According to GGA-PBE, a neutral missing gallium atom (site 2 of 4) in Ga₄Al₂N₅P [P3m1, trigonal] (supercell of 36 atoms) has an average outward breathing displacement of the defect's nearest neighbours of 0.163 Å and a maximum atomic displacement in the host lattice of 0.351 Å.

According to GGA-PBE, an arsenic substitutional on silicon in A15 trichromium silicide (As doping level: 12.5%) has a lattice parameter a of 4.521 Å, an average distance from the dopant site to its 12 nearest neighbors of 2.551 Å and a change in cell volume per atom of 0.600 %.